DFT results

transition-state theory on optB88-vdW//r2SCAN+rVV10 predicts that H2 adsorbed on a full inhibitor layer of butylamine (bound by BuNH2 → C4H10N* + ½ H2; 5.6 per nm²) on TiN (100), bare (surface cell area 1.78 nm², p = 10 Pa) (remark: r2SCAN+rVV10 missed its lab check on layers' densities and losses) has a log₁₀ of the equilibrium fractional surface coverage of the undissociated molecule at 250 °C, reactions excluded of -10.5. transition-state theory on optB88-vdW//r2SCAN+rVV10 predicts that (cyclopentadienyl)trimethoxohafnium adsorbed on a full inhibitor layer of butanethiol (bound by BuSH + OH* → C4H9S* + H2O; 3.3 per nm²), less one molecule per cell, on a-HfO2 with a surface OH coverage of 6.7 per nm² (surface cell area 1.19 nm², p = 10 Pa) (remark: not checked against measurements; one patch of a glass that a learned potential made; with estimated vibrations) has a log₁₀ of the equilibrium fractional surface coverage of the undissociated molecule at 250 °C, reactions excluded of -2.2. transition-state theory on ωB97M-V//r2SCAN+rVV10 predicts that tricarbonyl(trimethylenemethane)ruthenium adsorbed on a full inhibitor layer of octylphosphonic acid (bound by OctPO3H2 + OH* → PC8H18O3* + H2O; 4.1 per nm²) on a-SiO2 with a surface OH coverage of 4.1 per nm² (surface cell area 1.45 nm², p = 10 Pa) (remark: not checked against measurements; one patch of a glass that a learned potential made; the slab has a lower form; with estimated vibrations) has a log₁₀ of the equilibrium fractional surface coverage of the undissociated molecule at 250 °C, reactions excluded of -8.1. transition-state theory on r2SCAN+rVV10 gives (cyclopentadienyl)tris(dimethylamido)hafnium adsorbed on a full inhibitor layer of benzenethiol (bound by PhSH → C6H5S* + ½ H2; 1.9 per nm²), less one molecule per cell, on Ru (0001), bare (surface cell area 1.57 nm², p = 10 Pa) (remark: not checked against measurements; the inhibitors move aside, over an unknown barrier; with estimated vibrations) a log₁₀ of the equilibrium fractional surface coverage of the undissociated molecule at 250 °C, reactions excluded of 0.0.